Simulation summary

| Compound | Case | Method | Remark | Photon energy at which the O K-edge absorption cross section first reaches 0.25 Mb [eV] | Centroid energy of the O K-edge absorption spectrum between 528 and 548 eV [eV] | X-ray absorption peak energy E_p (O K edge, 1st of 3 peaks) [eV] | Energy of the 2nd of 3 peaks in the O K-edge XANES [eV] | O K-edge absorption peak energy (3rd of 3 peaks) [eV] |
|---|---|---|---|---|---|---|---|---|
| amorphous InGaZnO4 (cooled at 3 K/ps) | O atom (neighbours Zn at 1.99 Å (which has 4 O), Zn at 2.00 Å (4 O), Ga at 2.06 Å (5 O), In at 2.25 Å (5 O); 2.3 Å from the defect) at an O vacancy (charge +2; the missing O was bonded to 1 In, 1 Ga and 2 Zn; nearest metals Zn at 1.8 Å, Zn at 1.8 Å, Ga at 2.7 Å, In at 3.0 Å and Zn at 3.0 Å), 1 eV broadening, energy scale calibrated to ZnO's measured peak | r²SCAN with a full core hole | such values missed their lab check; a learned potential made the glass; includes a lasting rearrangement of the glass | 531.81 | 538.37 | 533.6 | 536.2 | 540.6 |